NiLa2Sb in Amm2, no. 38 was studied in GGA-PBEsol, where its ΔE_f equals -0.66 eV per atom.

Within PET-MAD-S 1.6 (machine-learned potential), KGaSnS4 in I-4 is found to have a ΔE_f of -0.91 eV per atom.

GaIr2Ca2Si in P4mm, no. 99 was studied in GGA-PBEsol, where its D(E) averaged from about 0.2 eV below to about 0.2 eV above E_F equals 0.464 states/eV per atom, its G_VRH equals 50.86 GPa, its Young's modulus (Voigt–Reuss–Hill average) equals 124.9 GPa, its elastic constant C11 equals 189.0 GPa, its elastic constant C12 equals 59.04 GPa and its elastic constant C13 equals 39.50 GPa.

Si3C in P-4m2 (+1.6% biaxial strain in the (001) plane, other dimensions held) was studied in r²SCAN, where its D(E) averaged from about 0.2 eV below to about 0.2 eV above E_F equals 0.065 states/eV per atom, its total energy per atom referenced to zero strain equals 6.864 meV/atom and its mean biaxial stress (tension positive) equals 4.560 GPa.

Within HSE, BeKAs in P-6m2, no. 187 (using the KBeP cell parameters) is found to have a theoretical bandgap of 1.51 eV.

Within HSE, In4PAs2Sb in Pmm2 is found to have a theoretical bandgap of 0.28 eV.

ordered ZrS0.5Se1.5 in C2/m, no. 12 was studied in HSE, where its theoretical lowest direct band-gap energy E_dir equals 1.109 eV.

BiYNa2Se4 in P2/m, no. 10 was studied in SOGGA11, where its hole effective mass m_h* harmonically averaged over directions equals 0.524 m0.

Within BEEF-vdW, L12 PdPt3 is found to have a ΔE_f of -0.02 eV per atom.

Within GGA-PBEsol, Zn2Au2MgBa in P-3m1, no. 164 (remark: doubtful) is found to have a phonon resistivity ρ_ph parallel to c at T = 300 K of 75.24 uOhm cm.

MgAg2SiSe4 in I-42m was studied in GGA-PBEsol, where its average volume per atom equals 22.0 A^3/atom.

Pt2ZrMgSr in I-4m2, no. 119 (using the SrMgTiPt2 cell parameters) was studied in LDA, where its theoretical bandgap equals 0.00 eV.

MoCaPb2O6 in C2/m, no. 12 was studied in r²SCAN, where its hole effective mass m_h* harmonically averaged over directions equals 0.753 m0.

Within PET-OMat-S (machine-learned potential), RhAg2CsF6 in R-3, no. 148 (uniaxially strained by +0.8% along [11-20]) is found to have a total energy per atom referenced to zero strain of 0.109 meV/atom and a uniaxial stress σ (positive in tension) of 0.241 GPa.

InAu2Y3 in P4/mmm, no. 123 ((100) plane strained biaxially by -2%) was studied in r²SCAN, where its D(E) averaged from about 0.2 eV below to about 0.2 eV above E_F equals 0.571 states/eV per atom, its total energy per atom referenced to zero strain equals 6.220 meV/atom and its mean biaxial stress (tension positive) equals -2.059 GPa.

Within r²SCAN, AuSr2O2Cl in R-3m, no. 166 is found to have an average volume per atom of 22.2 A^3/atom.